When an isolated pair of neutral B and Sn atoms (lowest electronic state found, positive if the Sn end is positive) is calculated with scalar-relativistic r2SCAN, the dipole moment at a separation of 0.4 Å is -0.39 D, the dipole moment at a separation of 0.45 Å is -0.64 D, the dipole moment at a separation of 0.5 Å is -2.22 D, the dipole moment at a separation of 0.6 Å is -1.03 D, the dipole moment at a separation of 0.7 Å is -0.52 D and the dipole moment at a separation of 0.8 Å is -0.03 D.
When gaseous WOBr4 is calculated with PBE0-D3(BJ), the molecular dipole is 0.70 D, the highest occupied molecular orbital (HOMO) level is -8.02 eV, the calculated HOMO–LUMO separation is 3.07 eV, the ZPE is 18.1 kJ mol⁻¹ and the Sm° (T = 298 K) is 426 J/(mol K).
We ran scalar-relativistic r2SCAN on a pair of neutral Ag and Ba atoms in vacuum (most stable electronic state found, plus sign indicates excess positive charge on the Ba side) and found that its dipole moment at a separation of 1.4 Å is 7.11 D, its dipole moment at a separation of 1.5 Å is 7.36 D, its dipole moment at a separation of 1.6 Å is 7.45 D, its dipole moment at a separation of 1.8 Å is 7.44 D, its dipole moment at a separation of 2 Å is 2.12 D and its dipole moment at a separation of 2.2 Å is 2.33 D.
When a pair of neutral Cu and Cd atoms in vacuum (most stable electronic state found, plus sign indicates excess positive charge on the Cd side) is calculated with scalar-relativistic r2SCAN, the dipole moment at a separation of 2.2 Å is 0.60 D and the dipole moment at a separation of 2.4 Å is 0.72 D.
We ran PBE0-D3(BJ) on gaseous Ti(NMe2)3(hmds) (hmds: bis(trimethylsilyl)amido) and found that its permanent electric dipole moment is 1.41 D, its energy of the highest-lying occupied molecular orbital is -5.87 eV, its calculated ε_LUMO − ε_HOMO is 5.14 eV, its zero-point vibrational energy is 1246.1 kJ mol⁻¹, its standard-state entropy at 298 K is 810 J/(mol K) and its harmonic vibrational frequency of the most intense IR band is 880 cm-1.
We ran ωB97M-V without VV10//ωB97X-D3(BJ) on gaseous MoO2Cl(NH2) (name: amidochlorodioxomolybdenum) and found that its net dipole moment is 3.77 D.
When gaseous MoF5 is calculated with ωB97X-D3(BJ), the net dipole moment is 0.73 D.
When gaseous GeH2(SiH3) (name: dihydrido(silyl)germanium) is calculated with ωB97M-V without VV10//ωB97X-D3(BJ), the net dipole moment is 0.21 D.
When gaseous [SrH2]2 is calculated with PBE0-D3(BJ), the permanent electric dipole moment is 11.11 D, the energy of the highest-lying occupied molecular orbital is -4.82 eV, the calculated ε_LUMO − ε_HOMO is 3.05 eV, the zero-point vibrational energy is 49.3 kJ mol⁻¹, the standard-state entropy at 298 K is 311 J/(mol K) and the harmonic vibrational frequency of the most intense IR band is 1020 cm-1.
When an isolated pair of neutral N and Ru atoms (lowest electronic state found, positive if the Ru end is positive) is calculated with scalar-relativistic r2SCAN, the dipole moment at a separation of 0.15 Å is 0.67 D, the dipole moment at a separation of 0.2 Å is -1.78 D, the dipole moment at a separation of 0.25 Å is -1.54 D, the dipole moment at a separation of 0.3 Å is -1.42 D, the dipole moment at a separation of 0.35 Å is -1.34 D and the dipole moment at a separation of 0.4 Å is 1.52 D.
We ran ωB97M-V without VV10//ωB97X-D3(BJ) on gaseous HfH2 (name: hafnium dihydride) (remark: spin-contaminated) and found that its net dipole moment is 1.41 D.
When gaseous MoBr3 is calculated with PBE0-D3(BJ), the molecular dipole is 0.00 D, the highest occupied molecular orbital (HOMO) level is -7.13 eV, the calculated HOMO–LUMO separation is 3.49 eV, the ZPE is 6.4 kJ mol⁻¹ and the Sm° (T = 298 K) is 373 J/(mol K).
We ran PBE0-D3(BJ) on gaseous [Ga(OMe)3]2 and found that its permanent electric dipole moment is 0.04 D, its energy of the highest-lying occupied molecular orbital is -7.55 eV, its calculated ε_LUMO − ε_HOMO is 6.94 eV, its zero-point vibrational energy is 664.2 kJ mol⁻¹, its standard-state entropy at 298 K is 680 J/(mol K) and its harmonic vibrational frequency of the most intense IR band is 1118 cm-1.
We ran rev-vdW-DF2 on gaseous Co(C7H10N2)2(C8H5F3NO)2 (C7H10N2 has SMILES CN(C)c1ccncc1, C8H5F3NO has SMILES [O-]C(=Cc1ccccn1)C(F)(F)F) (from the crystal with space group P-1, 1 formula unit per primitive cell) (remark: a free molecule has an imaginary mode) and found that its permanent electric dipole moment (μ) is 0.06 D, its mean Co-O bond length is 2.009 angstrom and its mean Co-N bond length is 2.149 angstrom.
We ran PBE0-D3(BJ) on gaseous SnH3(OSiMe3) and found that its permanent electric dipole moment is 1.17 D, its energy of the highest-lying occupied molecular orbital is -7.69 eV, its calculated ε_LUMO − ε_HOMO is 7.16 eV, its zero-point vibrational energy is 354.7 kJ mol⁻¹, its standard-state entropy at 298 K is 452 J/(mol K) and its harmonic vibrational frequency of the most intense IR band is 979 cm-1.
We ran ωB97M-V without VV10//ωB97X-D3(BJ) on gaseous AgCl(C2H4) (name: chloro(ethylene)silver) and found that its net dipole moment is 7.59 D.
When gaseous GeH3(SMe) is calculated with PBE0-D3(BJ), the permanent electric dipole moment is 1.45 D, the energy of the highest-lying occupied molecular orbital is -6.76 eV, the calculated ε_LUMO − ε_HOMO is 6.42 eV, the zero-point vibrational energy is 163.3 kJ mol⁻¹, the standard-state entropy at 298 K is 323 J/(mol K) and the harmonic vibrational frequency of the most intense IR band is 2131 cm-1.
When gaseous YMeCl2 is calculated with PBE0-D3(BJ), the permanent electric dipole moment is 1.31 D, the energy of the highest-lying occupied molecular orbital is -7.36 eV, the calculated ε_LUMO − ε_HOMO is 4.89 eV, the zero-point vibrational energy is 91.5 kJ mol⁻¹, the standard-state entropy at 298 K is 370 J/(mol K) and the harmonic vibrational frequency of the most intense IR band is 357 cm-1.
When gaseous WF6(OH2) is calculated with PBE0-D3(BJ), the permanent electric dipole moment is 2.20 D, the energy of the highest-lying occupied molecular orbital is -9.26 eV, the calculated ε_LUMO − ε_HOMO is 5.05 eV, the zero-point vibrational energy is 97.0 kJ mol⁻¹, the standard-state entropy at 298 K is 482 J/(mol K) and the harmonic vibrational frequency of the most intense IR band is 715 cm-1.
When gaseous MoH(CH2CHCH2)Cp(OH)(CO) is calculated with ωB97X-D3(BJ), the net dipole moment is 2.83 D.
When a pair of neutral Mn and Co atoms in vacuum (most stable electronic state found, plus sign indicates excess positive charge on the Co side) is calculated with scalar-relativistic r2SCAN, the dipole moment at a separation of 0.6 Å is -0.40 D, the dipole moment at a separation of 0.7 Å is -1.50 D, the dipole moment at a separation of 0.8 Å is -1.62 D, the dipole moment at a separation of 0.9 Å is -1.35 D, the dipole moment at a separation of 1 Å is -0.18 D and the dipole moment at a separation of 1.1 Å is -0.26 D.
When gaseous Nb(NtBu)Et3 is calculated with PBE0-D3(BJ), the permanent electric dipole moment is 0.59 D, the energy of the highest-lying occupied molecular orbital is -6.71 eV, the calculated ε_LUMO − ε_HOMO is 5.92 eV, the zero-point vibrational energy is 831.3 kJ mol⁻¹, the standard-state entropy at 298 K is 605 J/(mol K) and the harmonic vibrational frequency of the most intense IR band is 1327 cm-1.
We ran PBE0-D3(BJ) on gaseous Ni(PMe3)3 and found that its permanent electric dipole moment is 0.27 D, its energy of the highest-lying occupied molecular orbital is -4.37 eV, its calculated ε_LUMO − ε_HOMO is 3.91 eV, its zero-point vibrational energy is 897.8 kJ mol⁻¹, its standard-state entropy at 298 K is 680 J/(mol K) and its harmonic vibrational frequency of the most intense IR band is 945 cm-1.
When an isolated pair of neutral Sb and La atoms (lowest electronic state found, positive if the La end is positive) is calculated with scalar-relativistic r2SCAN, the dipole moment at a separation of 1.4 Å is 5.16 D, the dipole moment at a separation of 1.5 Å is 3.89 D, the dipole moment at a separation of 1.6 Å is 1.89 D, the dipole moment at a separation of 1.8 Å is 3.08 D, the dipole moment at a separation of 2 Å is 2.16 D and the dipole moment at a separation of 2.2 Å is 5.44 D.